DFT results

formula; space group; functional; result
conichalcite CaCu(AsO4)(OH); -; r²SCAN; "single-crystal elastic constant C11 198 GPa; single-crystal elastic constant C12 60.6 GPa; single-crystal elastic constant C13 59.8 GPa; single-crystal elastic constant C22 160 GPa; single-crystal elastic constant C23 64.4 GPa; single-crystal elastic constant C33 121 GPa"
Cu12GeSi3; P4/mmm; r²SCAN; B_0 158 GPa
La2Pd3AuZn4; P-4m2, #115; r²SCAN; worst-axis resistivity scaling figure of merit ρ_0 × λ 21.3 ×10⁻¹⁶ Ω m²
Gd3Mg2Sb3O14; R-3m, #166; r²SCAN; "modulus of the Gd atomic spin moment with SO coupling 6.84 Bohr magnetons; total spin magnetization with SOC 6.97 μB per formula unit"
NbVMn4; F-43m, #216; r²SCAN; maximum spin moment within an atomic sphere 2.63 Bohr magnetons
SrEuGe2N4; I-4, #82; r²SCAN; calculated band gap 0.74 eV
CrMn2B6; Immm, #71; r²SCAN; calculated band gap 0.00 eV
Mg6In5Sb; P2/m; r²SCAN; density of states at the Fermi level with spin-orbit coupling 0.38 per eV per atom
NaTlCoCl4; P21/m; r2SCAN+U+rVV10; "m_e* (14° from [001]) 13 m_e; electron m* (∥ b) 34 m_e; m_e* (14° from a*) 45 m_e"
Pa3Hg; P4/mmm, #123; r²SCAN; "Pa 6d projected DOS at the Fermi level (states/eV per Pa atom) 0.57; Pa 5f projected DOS at the Fermi level (states/eV per Pa atom) 1.48; Hg 5d projected DOS at the Fermi level (states/eV per Hg atom) 0.052"
Cs2AgCrCl6; Fm-3m; HSE; calculated smallest direct gap 3.30 eV
delafossite-type NdCuO2; -; r²SCAN; "conduction-band density-of-states effective mass 1.5 m_e; CB effective density of states at room temperature 4.7e+19 per cm³; CB1–CB2 separation 1.51 eV; effective mass of holes 2.2 m_e; effective hole mass for density of states calculations 4.8 m_e; N_v at room temperature 2.6e+20 per cm³"